Calculated properties

[RPBE] W (space group Im-3m), P on W's site (remark: the same calculation in PBEsol missed its lab check): isotropic elastic dipole (positive for lattice expansion) = -6.6 eV
[r2SCAN ΔSCF] amorphous InGaZnO_x (In/Ga/Zn molar ratio 1/4/1), O atom (neighbours Ga at 1.82 Å (which has 4 O), Zn at 1.90 Å (4 O), Ga at 1.92 Å (3 O); 3.29 Å from the defect) at an O vacancy holding one H (charge -1; as H on metal; the missing O was bonded to 1 In and 2 Ga; nearest metals Ga at 1.7 Å, In at 1.8 Å, Ga at 2.3 Å, Ga at 3.2 Å and Ga at 3.3 Å) (remark: not checked against measurements; a learned potential made the glass; metals trap two of the electrons, and in HSE06 such forms are almost never as stable as charge +1; without the cell's charged background, about 0.2 eV higher per unit of positive charge): EB(O 1s) − ⟨EB(O 1s, defect-free film)⟩ = -0.59 eV
[PBEsol on HSE06 geometries] beta-N4Si3 (space group P63/m, hexagonal), substitutional Cr impurity at the Si site (Cr_Si), charge +1, spin 1/2, about Cs symmetry, nucleus: Si with 4 N at 1.72 to 1.76 Å, 2.96 Å from the atom with the most spin, mean of 2 alike (remark: the isotropic part lacks core polarization): isotropic hyperfine constant a(²⁹Si) = -22.9 MHz, ²⁹Si anisotropic hyperfine parameter b (with A∥ = a + 2b) = -2.03 MHz
[r2SCAN+rVV10 on r2SCAN geometries] interstitially incorporated La in amorphous Si3N4, in charge state +3, EF = (E_VBM + E_CBM)/2, averaged over the most favourable site per cell (remark: not checked against measurements; a learned potential made the glass; the guest binds to a flaw of the glass in some cells): solution energy with respect to elemental bulk La = -0.89 eV, formation energy with μ_La set to the energy of an isolated La atom = -5.10 eV
[HSE06 hybrid DFT] a-In-Ga-Zn-O (In:Ga:Zn = 5:1:6) containing an H_i defect, sample #5, 162 atoms (remark: a learned potential made the glass; the activation energy is too high, to judge by measurements): minimax barrier for long-range diffusion starting at the lowest-energy site, charge state +1 = 1.08 eV
[r2SCAN-D4//ωB97X-D3(BJ)] the gas-phase dissociation Zr(NHMe)(OMe)3 → Zr(NHMe)(OMe)2 + OCH3 (remark: not checked against measurements): ΔE_diss(0 K) = 4.59 eV
[HSE06-D3(BJ)//r2SCAN+rVV10] α-cristobalite SiO2(101) with 4.9 single silanols per nm², reaction O-H* + Si2Cl6 → O-SiCl3* + SiHCl3 (first ligand exchange; SiCl3 = trichlorosilyl), 1.63 nm² cell: vacuum-aligned lowest empty level of the slab after reaction and purge of any gaseous product = -1.38 eV
[r2SCAN+rVV10] ZrO2 in the polar orthorhombic Pca2_1 structure doped with Ge at 3.12% of cation sites and containing uncompensated O vacancies at 1.56% of O sites, stress-free boundary conditions, one quasirandom Zr31GeO63 simulation cell, whole-cell polarization switching that swaps polar and spacer layers: mean anion travel with respect to the cation sublattice = 0.535 Å, path-averaged effective charge of an anion = -1.96 e